Simulation summary

perovskite-type SrTiO3 with 1 Zn on the Ti sublattice and 1 vacancy on the O sublattice per 8 formula units, lowest arrangement found, stress-free, space group P1, pseudocubic axes a ≤ b ≤ c by DFT (PBEsol) (remark: the same calculation in r2SCAN+rVV10 missed its lab check; the cell is polar, so this may be a frozen ferroelectric's response; omits the quantum motion that keeps real SrTiO3 non-polar) → soft-mode frequency along the a axis 70 cm^-1, soft-mode frequency (E ∥ b) 70 cm^-1, soft-mode frequency along the c axis 29 cm^-1, soft-mode fraction of the ionic dielectric constant along a 0.20, soft-mode fraction of the ionic dielectric constant along b 0.14, ratio of the soft-mode dielectric strength to the ionic permittivity along c 0.83
rutile-structured TiO2 with 2 lanthanum substituted for titanium and 1 missing oxygen atom per 8 formula units, lowest arrangement found, (001) film at +2% biaxial strain, space group P1, the ideal rutile cell's axes a ≤ b by DFT-LDA (remark: the same calculation in r2SCAN+rVV10 missed its lab check; the rutile cell is partly reconstructed; r2SCAN+rVV10 missed a lab check of how strain shifts anatase's soft mode; undoped rutile TiO2 comes out much too soft) → soft-mode frequency along the a axis 181 cm^-1, soft-mode frequency (E ∥ b) 181 cm^-1, soft-mode frequency along the c axis 134 cm^-1, soft-mode fraction of the ionic dielectric constant along a 0.14, soft-mode fraction of the ionic dielectric constant along b 0.11, ratio of the soft-mode dielectric strength to the ionic permittivity along c 0.16
Ba-doped rock-salt MgO (1 Ba replacing Mg in 16 formula units), stress-free, space group Im-3m, pseudocubic axes a ≤ b ≤ c by DFT (PBEsol) (remark: the same calculation in r2SCAN+rVV10 missed its lab check) → soft-mode frequency along the a axis 101 cm^-1, soft-mode frequency (E ∥ b) 101 cm^-1, soft-mode frequency along the c axis 101 cm^-1, soft-mode fraction of the ionic dielectric constant along a 0.39, soft-mode fraction of the ionic dielectric constant along b 0.39, ratio of the soft-mode dielectric strength to the ionic permittivity along c 0.39
anatase-phase TiO2 in which 1 Y and 1 Sb replace Ti atoms in a cell of 8 formula units, lowest arrangement found, stress-free, space group P1, the ideal anatase cell's axes a ≤ b by DFT (PBEsol) (remark: the same calculation in r2SCAN+rVV10 missed its lab check; functionals disagree on whether it's polar; the cell is polar, so this may be a frozen ferroelectric's response) → soft-mode frequency along the a axis 61 cm^-1, soft-mode frequency (E ∥ b) 131 cm^-1, soft-mode frequency along the c axis 271 cm^-1, soft-mode fraction of the ionic dielectric constant along a 0.11, soft-mode fraction of the ionic dielectric constant along b 0.37, ratio of the soft-mode dielectric strength to the ionic permittivity along c 0.13
perovskite-structured SrTiO3, (110) film clamped to the lattice of SrIrO3, space group Cc, pseudocubic axes a ≤ b by DFT-LDA (remark: the same calculation in r2SCAN+rVV10 missed its lab check; the cell is polar, so this may be a frozen ferroelectric's response; r2SCAN+rVV10 missed a lab check of how strain shifts anatase's soft mode; omits the quantum motion that keeps real SrTiO3 non-polar) → soft-mode frequency along the a axis 54 cm^-1, soft-mode frequency (E ∥ b) 54 cm^-1, soft-mode frequency along the c axis 29 cm^-1, soft-mode fraction of the ionic dielectric constant along a 0.53, soft-mode fraction of the ionic dielectric constant along b 0.51, ratio of the soft-mode dielectric strength to the ionic permittivity along c 0.47
TiO2 in the rutile structure with Sb on 2 of the Ti sites and N on 2 of the O sites in 8 formula units, lowest arrangement found, stress-free, space group Imm2, the ideal rutile cell's axes a ≤ b by DFT-LDA (remark: the same calculation in r2SCAN+rVV10 missed its lab check; functionals disagree on whether it's polar; the cell is polar, so this may be a frozen ferroelectric's response; undoped rutile TiO2 comes out much too soft) → soft-mode frequency along the a axis 49 cm^-1, soft-mode frequency (E ∥ b) 49 cm^-1, soft-mode frequency along the c axis 142 cm^-1, soft-mode fraction of the ionic dielectric constant along a 0.40, soft-mode fraction of the ionic dielectric constant along b 0.40, ratio of the soft-mode dielectric strength to the ionic permittivity along c 0.10
perovskite PbTiO3, (001) film at +3% biaxial strain, space group Pmc21, pseudocubic axes a ≤ b by DFT (PBEsol) (remark: the same calculation in r2SCAN+rVV10 missed its lab check; functionals give different space groups; the cell is polar, so this may be a frozen ferroelectric's response; r2SCAN+rVV10 missed a lab check of how strain shifts anatase's soft mode) → soft-mode frequency along the a axis 72 cm^-1, soft-mode frequency (E ∥ b) 72 cm^-1, soft-mode frequency along the c axis 78 cm^-1, soft-mode fraction of the ionic dielectric constant along a 0.44, soft-mode fraction of the ionic dielectric constant along b 0.44, ratio of the soft-mode dielectric strength to the ionic permittivity along c 0.64
Ruddlesden-Popper Sr2TiO4, (001) film at -3% biaxial strain, space group Cmce, the ideal Ruddlesden-Popper cell's axes a ≤ b by DFT-LDA (remark: the same calculation in r2SCAN+rVV10 missed its lab check; r2SCAN+rVV10 missed a lab check of how strain shifts anatase's soft mode) → soft-mode frequency along the a axis 143 cm^-1, soft-mode frequency (E ∥ b) 143 cm^-1, soft-mode frequency along the c axis 235 cm^-1, soft-mode fraction of the ionic dielectric constant along a 0.11, soft-mode fraction of the ionic dielectric constant along b 0.11, ratio of the soft-mode dielectric strength to the ionic permittivity along c 0.32
a (110) superlattice of perovskite SrTiO3 and BaTiO3, 3 and 1 cation planes in turn, stress-free, space group Pm, pseudocubic axes a ≤ b by DFT-LDA (remark: the same calculation in r2SCAN+rVV10 missed its lab check; functionals disagree on how polar it is; the cell is polar, so this may be a frozen ferroelectric's response; omits the quantum motion that keeps real SrTiO3 non-polar) → soft-mode frequency along the a axis 31 cm^-1, soft-mode frequency (E ∥ b) 31 cm^-1, soft-mode frequency along the c axis 44 cm^-1, soft-mode fraction of the ionic dielectric constant along a 0.48, soft-mode fraction of the ionic dielectric constant along b 0.48, ratio of the soft-mode dielectric strength to the ionic permittivity along c 0.70
Ruddlesden–Popper (RP) compound Ba3Zr2O7, (001) film at 0% biaxial strain, space group I4/mmm, the ideal Ruddlesden-Popper cell's axes a ≤ b by r2SCAN+rVV10 (remark: this method missed its lab check; functionals give different space groups; r2SCAN+rVV10 missed a lab check of how strain shifts anatase's soft mode) → soft-mode frequency along the a axis 111 cm^-1, soft-mode frequency (E ∥ b) 111 cm^-1, soft-mode frequency along the c axis 145 cm^-1, soft-mode fraction of the ionic dielectric constant along a 0.30, soft-mode fraction of the ionic dielectric constant along b 0.30, ratio of the soft-mode dielectric strength to the ionic permittivity along c 0.39
Sr-doped rock-salt MgO (4 Sr replacing Mg in 16 formula units), one quasi-random cell, stress-free, space group P1, pseudocubic axes a ≤ b ≤ c by r2SCAN+rVV10 (remark: this method missed its lab check; the cell is polar, so this may be a frozen ferroelectric's response) → soft-mode frequency along the a axis 64 cm^-1, soft-mode frequency (E ∥ b) 64 cm^-1, soft-mode frequency along the c axis 88 cm^-1, soft-mode fraction of the ionic dielectric constant along a 0.53, soft-mode fraction of the ionic dielectric constant along b 0.28, ratio of the soft-mode dielectric strength to the ionic permittivity along c 0.19
perovskite SrTiO3 with 1 La for Sr and 1 Al for Ti in 4 formula units, lowest arrangement found, (001) film at -1% biaxial strain, space group P2, pseudocubic axes a ≤ b by DFT-LDA (remark: the same calculation in r2SCAN+rVV10 missed its lab check; for one orientation of the dopants; r2SCAN+rVV10 missed a lab check of how strain shifts anatase's soft mode; omits the quantum motion that keeps real SrTiO3 non-polar) → soft-mode frequency along the a axis 98 cm^-1, soft-mode frequency (E ∥ b) 58 cm^-1, soft-mode frequency along the c axis 168 cm^-1, soft-mode fraction of the ionic dielectric constant along a 0.13, soft-mode fraction of the ionic dielectric constant along b 0.15, ratio of the soft-mode dielectric strength to the ionic permittivity along c 0.60
Hf-substituted perovskite SrTiO3 (1 Hf on Ti sites per 4 formula units), (001) film clamped to the lattice of SrRuO3, space group P1, pseudocubic axes a ≤ b by DFT-LDA (remark: the same calculation in r2SCAN+rVV10 missed its lab check; functionals give different space groups; for one orientation of the dopants; the cell is polar, so this may be a frozen ferroelectric's response; r2SCAN+rVV10 missed a lab check of how strain shifts anatase's soft mode; omits the quantum motion that keeps real SrTiO3 non-polar) → soft-mode frequency along the a axis 84 cm^-1, soft-mode frequency (E ∥ b) 84 cm^-1, soft-mode frequency along the c axis 175 cm^-1, soft-mode fraction of the ionic dielectric constant along a 0.33, soft-mode fraction of the ionic dielectric constant along b 0.36, ratio of the soft-mode dielectric strength to the ionic permittivity along c 0.25
rutile (110) TiO2/SiO2 SL, 3 and 1 cation planes in turn, stress-free, space group Pmma, the ideal rutile cell's axes a ≤ b by DFT (PBEsol) (remark: the same calculation in r2SCAN+rVV10 missed its lab check; functionals give different space groups; undoped rutile TiO2 comes out much too soft) → soft-mode frequency along the a axis 109 cm^-1, soft-mode frequency (E ∥ b) 109 cm^-1, soft-mode frequency along the c axis 27 cm^-1, soft-mode fraction of the ionic dielectric constant along a 0.12, soft-mode fraction of the ionic dielectric constant along b 0.12, ratio of the soft-mode dielectric strength to the ionic permittivity along c 0.91
perovskite NdLuO3, stress-free, space group Pnma, pseudocubic axes a ≤ b ≤ c by DFT (PBEsol) (remark: the same calculation in r2SCAN+rVV10 missed its lab check) → soft-mode frequency along the a axis 135 cm^-1, soft-mode frequency (E ∥ b) 135 cm^-1, soft-mode frequency along the c axis 88 cm^-1, soft-mode fraction of the ionic dielectric constant along a 0.17, soft-mode fraction of the ionic dielectric constant along b 0.17, ratio of the soft-mode dielectric strength to the ionic permittivity along c 0.38
perovskite-structured CaZrO3, (001) film at +1% biaxial strain, space group P21/m, pseudocubic axes a ≤ b by DFT (PBEsol) (remark: the same calculation in r2SCAN+rVV10 missed its lab check; r2SCAN+rVV10 missed a lab check of how strain shifts anatase's soft mode) → soft-mode frequency along the a axis 116 cm^-1, soft-mode frequency (E ∥ b) 75 cm^-1, soft-mode frequency along the c axis 167 cm^-1, soft-mode fraction of the ionic dielectric constant along a 0.22, soft-mode fraction of the ionic dielectric constant along b 0.71, ratio of the soft-mode dielectric strength to the ionic permittivity along c 0.12
anatase TiO2 with 1 B for Ti and 1 Ta for Ti in 8 formula units, lowest arrangement found, stress-free, space group P1, the ideal anatase cell's axes a ≤ b by DFT-LDA (remark: the same calculation in r2SCAN+rVV10 missed its lab check; the cell is polar, so this may be a frozen ferroelectric's response) → soft-mode frequency along the a axis 131 cm^-1, soft-mode frequency (E ∥ b) 261 cm^-1, soft-mode frequency along the c axis 284 cm^-1, soft-mode fraction of the ionic dielectric constant along a 0.11, soft-mode fraction of the ionic dielectric constant along b 0.23, ratio of the soft-mode dielectric strength to the ionic permittivity along c 0.11
Zr-substituted anatase TiO2 (1 Zr on Ti sites per 8 formula units), (001) film at +2% biaxial strain, space group P2, the ideal anatase cell's axes a ≤ b by DFT-LDA (remark: the same calculation in r2SCAN+rVV10 missed its lab check; the cell is polar, so this may be a frozen ferroelectric's response; r2SCAN+rVV10 missed a lab check of how strain shifts anatase's soft mode) → soft-mode frequency along the a axis 111 cm^-1, soft-mode frequency (E ∥ b) 111 cm^-1, soft-mode frequency along the c axis 111 cm^-1, soft-mode fraction of the ionic dielectric constant along a 0.13, soft-mode fraction of the ionic dielectric constant along b 0.13, ratio of the soft-mode dielectric strength to the ionic permittivity along c 0.11
a (100) superlattice of rutile TiO2 and SiO2, 2 and 2 cation planes in turn, stress-free, space group Pmn21, the ideal rutile cell's axes by DFT (PBEsol) (remark: the same calculation in r2SCAN+rVV10 missed its lab check; undoped rutile TiO2 comes out much too soft) → soft-mode frequency along the a axis 290 cm^-1, soft-mode frequency (E ∥ b) 258 cm^-1, soft-mode frequency along the c axis 135 cm^-1, soft-mode fraction of the ionic dielectric constant along a 0.54, soft-mode fraction of the ionic dielectric constant along b 0.46, ratio of the soft-mode dielectric strength to the ionic permittivity along c 0.71
rutile (101) TiO2/SiO2 SL, 1 and 3 cation planes in turn, stress-free, space group P21, the ideal rutile cell's axes by DFT (PBEsol) (remark: the same calculation in r2SCAN+rVV10 missed its lab check; functionals disagree on how polar it is; the cell is polar, so this may be a frozen ferroelectric's response; undoped rutile TiO2 comes out much too soft) → soft-mode frequency along the a axis 104 cm^-1, soft-mode frequency (E ∥ b) 97 cm^-1, soft-mode frequency along the c axis 104 cm^-1, soft-mode fraction of the ionic dielectric constant along a 0.64, soft-mode fraction of the ionic dielectric constant along b 0.71, ratio of the soft-mode dielectric strength to the ionic permittivity along c 0.20
perovskite-structured SrTiO3, (001) film at 0% biaxial strain, space group P1, pseudocubic axes a ≤ b by DFT-LDA (remark: the same calculation in r2SCAN+rVV10 missed its lab check; functionals disagree on how polar it is; the cell is polar, so this may be a frozen ferroelectric's response; its symmetry isn't settled; r2SCAN+rVV10 missed a lab check of how strain shifts anatase's soft mode; omits the quantum motion that keeps real SrTiO3 non-polar) → soft-mode frequency along the a axis 25 cm^-1, soft-mode frequency (E ∥ b) 25 cm^-1, soft-mode frequency along the c axis 25 cm^-1, soft-mode fraction of the ionic dielectric constant along a 0.50, soft-mode fraction of the ionic dielectric constant along b 0.65, ratio of the soft-mode dielectric strength to the ionic permittivity along c 0.23
Ba-substituted perovskite SrTiO3 (1 Ba on Sr sites per 4 formula units), (001) film at -2% biaxial strain, space group Cmm2, pseudocubic axes a ≤ b by r2SCAN+rVV10 (remark: this method missed its lab check; for one orientation of the dopants; the cell is polar, so this may be a frozen ferroelectric's response; its symmetry isn't settled; r2SCAN+rVV10 missed a lab check of how strain shifts anatase's soft mode; omits the quantum motion that keeps real SrTiO3 non-polar) → soft-mode frequency along the a axis 146 cm^-1, soft-mode frequency (E ∥ b) 144 cm^-1, soft-mode frequency along the c axis 17 cm^-1, soft-mode fraction of the ionic dielectric constant along a 0.22, soft-mode fraction of the ionic dielectric constant along b 0.25, ratio of the soft-mode dielectric strength to the ionic permittivity along c 0.17
rutile-structured TiO2 with 2 aluminum substituted for titanium and 1 missing oxygen atom per 8 formula units, lowest arrangement found, (101) film at -1% biaxial strain, space group P1, the ideal rutile cell's axes by r2SCAN+rVV10 (remark: this method missed its lab check; r2SCAN+rVV10 missed a lab check of how strain shifts anatase's soft mode; undoped rutile TiO2 comes out much too soft) → soft-mode frequency along the a axis 278 cm^-1, soft-mode frequency (E ∥ b) 278 cm^-1, soft-mode frequency along the c axis 157 cm^-1, soft-mode fraction of the ionic dielectric constant along a 0.16, soft-mode fraction of the ionic dielectric constant along b 0.12, ratio of the soft-mode dielectric strength to the ionic permittivity along c 0.52
TiO2 (structure type: anatase), (001) film at -3% biaxial strain, space group I41/amd, the ideal anatase cell's axes a ≤ b by r2SCAN+rVV10 (remark: this method missed its lab check; r2SCAN+rVV10 missed a lab check of how strain shifts anatase's soft mode) → soft-mode frequency along the a axis 275 cm^-1, soft-mode frequency (E ∥ b) 275 cm^-1, soft-mode frequency along the c axis 334 cm^-1, soft-mode fraction of the ionic dielectric constant along a 0.56, soft-mode fraction of the ionic dielectric constant along b 0.56, ratio of the soft-mode dielectric strength to the ionic permittivity along c 1
anatase TiO2 supercell of 8 formula units with 1 Y substituting for Ti and 1 F for O, lowest arrangement found, stress-free, space group Cm, the ideal anatase cell's axes a ≤ b by DFT-LDA (remark: the same calculation in r2SCAN+rVV10 missed its lab check; functionals give different space groups; the cell is polar, so this may be a frozen ferroelectric's response) → soft-mode frequency along the a axis 269 cm^-1, soft-mode frequency (E ∥ b) 51 cm^-1, soft-mode frequency along the c axis 356 cm^-1, soft-mode fraction of the ionic dielectric constant along a 0.38, soft-mode fraction of the ionic dielectric constant along b 0.21, ratio of the soft-mode dielectric strength to the ionic permittivity along c 0.23
rutile-structured TiO2 with 2 gallium substituted for titanium and 1 missing oxygen atom per 8 formula units, lowest arrangement found, (110) film clamped to the lattice of RuO2, space group P1, the ideal rutile cell's axes a ≤ b by r2SCAN+rVV10 (remark: this method missed its lab check; for one orientation of the dopants; the cell is polar, so this may be a frozen ferroelectric's response; r2SCAN+rVV10 missed a lab check of how strain shifts anatase's soft mode; undoped rutile TiO2 comes out much too soft) → soft-mode frequency along the a axis 78 cm^-1, soft-mode frequency (E ∥ b) 78 cm^-1, soft-mode frequency along the c axis 113 cm^-1, soft-mode fraction of the ionic dielectric constant along a 0.16, soft-mode fraction of the ionic dielectric constant along b 0.34, ratio of the soft-mode dielectric strength to the ionic permittivity along c 0.33
TiO2 in the rutile structure with Y on 1 of the Ti sites and F on 1 of the O sites in 16 formula units, lowest arrangement found, stress-free, space group Cm, the ideal rutile cell's axes a ≤ b by DFT (PBEsol) (remark: the same calculation in r2SCAN+rVV10 missed its lab check; the rutile cell can't hold a distortion that may lower it; functionals disagree on how polar it is; the cell is polar, so this may be a frozen ferroelectric's response; undoped rutile TiO2 comes out much too soft) → soft-mode frequency along the a axis 30 cm^-1, soft-mode frequency (E ∥ b) 30 cm^-1, soft-mode frequency along the c axis 30 cm^-1, soft-mode fraction of the ionic dielectric constant along a 0.51, soft-mode fraction of the ionic dielectric constant along b 0.51, ratio of the soft-mode dielectric strength to the ionic permittivity along c 0.54
TiO2:Te (rutile, 1 Te_Ti in 8 f.u.), stress-free, space group Cm, the ideal rutile cell's axes a ≤ b by DFT (PBEsol) (remark: the same calculation in r2SCAN+rVV10 missed its lab check; functionals disagree on whether it's polar; the cell is polar, so this may be a frozen ferroelectric's response; undoped rutile TiO2 comes out much too soft) → soft-mode frequency along the a axis 53 cm^-1, soft-mode frequency (E ∥ b) 53 cm^-1, soft-mode frequency along the c axis 77 cm^-1
Sn-substituted anatase TiO2 (6 Sn on Ti sites per 8 formula units), one quasi-random cell, stress-free, space group C2/m, the ideal anatase cell's axes a ≤ b by DFT-LDA (remark: the same calculation in r2SCAN+rVV10 missed its lab check) → soft-mode frequency along the a axis 244 cm^-1, soft-mode frequency (E ∥ b) 256 cm^-1, soft-mode frequency along the c axis 428 cm^-1, soft-mode fraction of the ionic dielectric constant along a 0.21, soft-mode fraction of the ionic dielectric constant along b 0.42, ratio of the soft-mode dielectric strength to the ionic permittivity along c 0.59
perovskite-type SrTiO3 with 2 Ta on the Ti sublattice and 1 vacancy on the Sr sublattice per 4 formula units, lowest arrangement found, stress-free, space group C2, pseudocubic axes a ≤ b ≤ c by r2SCAN+rVV10 (remark: this method missed its lab check; the cell is polar, so this may be a frozen ferroelectric's response; its symmetry isn't settled; omits the quantum motion that keeps real SrTiO3 non-polar) → soft-mode frequency along the a axis 26 cm^-1, soft-mode frequency (E ∥ b) 107 cm^-1, soft-mode frequency along the c axis 48 cm^-1, soft-mode fraction of the ionic dielectric constant along a 0.48, soft-mode fraction of the ionic dielectric constant along b 0.68, ratio of the soft-mode dielectric strength to the ionic permittivity along c 0.13
anatase TiO2 supercell of 16 formula units with 1 Sr substituting for Ti and 2 F for O, lowest arrangement found, stress-free, space group P-4m2, the ideal anatase cell's axes a ≤ b by DFT-LDA (remark: the same calculation in r2SCAN+rVV10 missed its lab check) → soft-mode frequency along the a axis 246 cm^-1, soft-mode frequency (E ∥ b) 246 cm^-1, soft-mode frequency along the c axis 316 cm^-1, soft-mode fraction of the ionic dielectric constant along a 0.20, soft-mode fraction of the ionic dielectric constant along b 0.20, ratio of the soft-mode dielectric strength to the ionic permittivity along c 0.42
anatase TiO2 supercell of 8 formula units with 1 Sb substituting for Ti and 1 N for O, lowest arrangement found, stress-free, space group Cm, the ideal anatase cell's axes a ≤ b by r2SCAN+rVV10 (remark: this method missed its lab check) → soft-mode frequency along the a axis 258 cm^-1, soft-mode frequency (E ∥ b) 259 cm^-1, soft-mode frequency along the c axis 323 cm^-1, soft-mode fraction of the ionic dielectric constant along a 0.49, soft-mode fraction of the ionic dielectric constant along b 0.46, ratio of the soft-mode dielectric strength to the ionic permittivity along c 0.24